Zn2CaAs2 (#164) by a calculation of effective masses (r2SCAN on HSE06's structure, without spin-orbit coupling) => average effective mass of holes 0.35 mₑ, conduction-band density of states effective mass 0.38 mₑ, smallest principal value of the conduction-band effective mass tensor 0.13 mₑ, electron effective mass in the heaviest direction 3.65 mₑ, splitting between the lowest and next conduction bands at the conduction band minimum 0.67 eV, valence-band DOS effective mass 0.65 mₑ
FeOCl-type ScOCl (Pmmn) by hybrid DFT (HSE06) (remark: without LO-TO splitting) => highest optical phonon frequency at Γ 586 cm-1
ZrRb2Br6 (#225) by r2SCAN+rVV10 => conduction-band density of states effective mass 8.44 mₑ, smallest principal value of the conduction-band effective mass tensor 1.81 mₑ, electron effective mass in the heaviest direction 1.81 mₑ, splitting between the lowest and next conduction bands at the conduction band minimum 0.55 eV, valence-band DOS effective mass 5.91 mₑ, hole effective mass in the lightest direction 1.48 mₑ
diiridium phosphide (#225) by DFT (r2SCAN) => r2SCAN plasma frequency 7.94 eV, r2SCAN square-wire resistivity ρ (w = 8 nm, T = 300 K) 13.0 uOhm cm, phonon contribution to the resistivity at 77 K (Ziman formula, r2SCAN meta-GGA) 0.62 uOhm cm, phonon-limited (1/ρ)(dρ/dT) at room temperature from r2SCAN 0.37 % per K, electron momentum relaxation time at room temperature (Drude model) 20.3 fs, resistivity anisotropy ρ_max/ρ_min (r2SCAN) 1
scandium monoboride (#166) by DFT (r2SCAN) => formation enthalpy -0.65 eV per atom
TlMnCrCl6 (F-43m) by r2SCAN+U+rVV10 => magnetic moment per atom 0.89 μB/atom
InAcN2 (#194) by DFT (r2SCAN) => formation enthalpy -0.56 eV per atom
Sr2AlSiC6 (P-6m2) by DFT (PBEsol) => atomic volume 15.1 Å³/atom